Calculated properties

polar orthorhombic (Pca21) Hf0.5Zr0.5O2 with Ba on 3.12% of the cation sites and Ta on 6.25% of the cation sites, stress-free, one quasi-random Zr15Hf14Ta2BaO64 cell, single domain, axis 1 the long one and 3 along the polarization as counted from fluorite / DFT (PBEsol) (remark: not checked against measurements) / second-order elastic constant C11: 349 GPa / second-order elastic constant C22: 366 GPa / second-order elastic constant C33: 346 GPa / second-order elastic constant C23: 124 GPa / second-order elastic constant C13: 107 GPa / second-order elastic constant C12: 142 GPa
the gas-phase protolysis Sn(N(CH3)2)4 + N2H4 → Sn(N(CH3)2)3(NH2NH) + HN(CH3)2 / transition-state theory with Eckart tunneling on PW6B95-D3(BJ)//ωB97X-D3(BJ) (remark: the same calculation in ωB97M-V missed its lab check on rates) / log10 k_HPL at 100 °C (k in cm³/molecule/s): -19.7 / log10 k_HPL at 200 °C (k in cm³/molecule/s): -18.7 / log10 k_HPL at 300 °C (k in cm³/molecule/s): -17.9 / log10 k_HPL at 400 °C (k in cm³/molecule/s): -17.3
diamond cubic elemental silicon (Fd-3m, #227), complex of Al on a lattice site and Te on a lattice site, charge 0, spin 1/2, about C3v symmetry, nucleus: Si with 3 Si at 2.34 Å and 1 Te at 2.62 Å, with the most spin, mean of 3 alike / r²SCAN on HSE06 geometries (remark: the cell is far too small for this state; the isotropic part lacks core polarization) / A_iso(²⁹Si): -18.1 MHz / axial component b of the ²⁹Si hyperfine tensor (A∥ = a + 2b): -9.28 MHz
wurtzite gallium mononitride, complex of a Cd atom occupying a Ga lattice site and a Mn atom occupying a Ga lattice site, charge -1, spin 2, about Cs symmetry, nucleus: Ga with 4 N at 1.95 Å, 3.18 Å from the atom with the most spin, mean of 2 alike / HSE06 hybrid DFT (remark: the sign means little, as η is near 1) / ⁶⁹Ga quadrupolar coupling constant CQ: -1.53 MHz / asymmetry parameter η: 0.90
clean NiAl(110) surface, ordered monolayer of the carboxylic acid C7H6O2 (R-COOH → RCOO* + ½ H2, R = phenyl), 4.33 molecules per nm², 2 per cell / optB88-vdW on rev-vdW-DF2 geometries (remark: not checked against measurements; noisy by about 0.05 eV) / work function of the unfunctionalized surface: 4.88 eV
perovskite BaTiO3:Zn,Nb (1 Zn_Ti + 2 Nb_Ti per 8 f.u.), lowest arrangement found, stress-free, space group Cm, pseudocubic axes a ≤ b ≤ c / r²SCAN+rVV10 (remark: not checked against measurements) / a: 4.027 Å / b-axis length: 4.044 Å / unit-cell edge length c: 4.044 Å / cell volume per formula unit: 65.86 Å^3 / mean bridging-anion bond angle between neighbouring octahedra: 173.8 deg / maximum angular distortion of the unit cell from 90°: 0.2 deg
bond-breaking step CH3CH2I* → C2H5* + I* on iodine-precovered rhodium (111), 5.0 I nm⁻², 1.01 nm² cell / RPBE//rev-vdW-DF2 (remark: any barrier to entering the layer is left out) / ETS − E(gas-phase reactant): 1.60 eV
transition state for the gas-phase protolysis reaction Ru(OH)2Cl2 + H2O → Ru(OH)3Cl + HCl, singlet path / ωB97X-D3(BJ) / Ru···Cl separation in the bond undergoing cleavage: 2.46 Å / bond order (Mayer) of the Ru–Cl bond undergoing cleavage: 0.59 / H···O separation in the bond undergoing cleavage: 1.23 Å / bond order (Mayer) of the H–O bond undergoing cleavage: 0.38 / r_Ru–O (forming bond): 1.90 Å / Mayer's bond order for the nascent ruthenium-oxygen bond: 0.70